DFT results

compound  case  method  remark  result
bare TiN(100)  ordered monolayer of the phosphonic acid C12H11O3P (R-PO(OH)2 → RPO3H* + ½ H2, R = biphenyl-4-yl)  rev-vdW-DF2  this kind of calculation missed its lab check  packing density with the lowest energy per molecule (out of 3.2, 3.74 and 4.48) 3.74 molecules/nm²
H–Hf pair (neutral atoms, isolated)  lowest-energy spin-unrestricted solution found  scalar-relativistic r2SCAN  spin-contaminated, so the true ground state's may differ  net number of unpaired spins (0.07 Å apart) 3; net number of unpaired spins (0.1 Å apart) 3; net number of unpaired spins (0.125 Å apart) 3; net number of unpaired spins (0.15 Å apart) 3; net number of unpaired spins (0.25 Å apart) 3; net number of unpaired spins (0.3 Å apart) 3
GaMe3 adsorbed on hydroxylated monoclinic ZrO2(-111), with 4.5 bridging OH per nm²  undissociated, 0.75 molecules/nm²  r2SCAN+rVV10  not checked against measurements; a bond of the surface opens  adsorption energy (negative if bound) -1.37 eV
gaseous PtI3⁺  triplet, rearranged, cation of: platinum triiodide  ωB97X-D3(BJ)  a ground state's spin is unsure  harmonic wavenumber (mode 1 of 6 in ascending order) 32 cm-1; harmonic wavenumber (mode 2 of 6 in ascending order) 40 cm-1; harmonic wavenumber (mode 3 of 6 in ascending order) 107 cm-1; harmonic wavenumber (mode 4 of 6 in ascending order) 171 cm-1; harmonic wavenumber (mode 5 of 6 in ascending order) 216 cm-1; harmonic wavenumber (mode 6 of 6 in ascending order) 253 cm-1
gas-phase dissociation Rh(MeCp)(CO) → Rh(MeCp) + CO  -  PBE0-D3(BJ)//ωB97X-D3(BJ)  not checked against measurements; a ground state's spin is unsure  bond dissociation energy at 0 K 2.12 eV
a-Si₃N₄ (NH₂ areal density = 4.3 nm⁻², NH areal density = 4.3 nm⁻²)  etch step (*N)3SiF + HF(g) → (*N)2SiF2 + *NH (HF breaking the Si-N back bond, with a neighbouring group of the surface as the proton's relay), site: Si, initial bonds: F 1.61 Å, N 1.74 Å, N 1.74 Å, N 1.75 Å, bond broken: 1.74 Å, cell area: 1.16 nm²  r2SCAN+rVV10  its edge-sharing tetrahedra may be unusually reactive; one patch of a glass that a learned potential made; one site of one small amorphous model; the surface is metastable, as it has a lower form  change in the cell's outward dipole (with the products adsorbed, from the surface before the step) -0.14 e Å
SiOCH, modeled as methylated amorphous SiO₂ with 2.8 Si-CH₃ and 1.4 OH per nm²  reaction O-H* + IMe → O* and (IMe·H)* (IMe = 1,3-dimethylimidazol-2-ylidene), 1.45 nm² surface unit cell, gas-phase pressure of 10 Pa  transition-state theory on optB88-vdW//r2SCAN+rVV10  r2SCAN+rVV10 missed its lab check on sticking probabilities; one patch of a glass that a learned potential made; the product can fall back, so it assumes a further step that takes 1 s; the slab may have a lower form  log10 of the net rate per site in s⁻¹, ignoring competing reactions (150 °C) 1.7; log10 of the net rate per site in s⁻¹, ignoring competing reactions (250 °C) 0.8; log10 of the net rate per site in s⁻¹, ignoring competing reactions (350 °C) -1.4; log10 of the net rate per site in s⁻¹, ignoring competing reactions (450 °C) -3.1
perovskite SrCeO3  stress-free, space group Pnma, pseudocubic axes a ≤ b ≤ c, single domain at 0 K and fixed strain  LDA  -  lowest principal static permittivity 20.3; middle principal static permittivity 21.3; highest principal static permittivity 31.0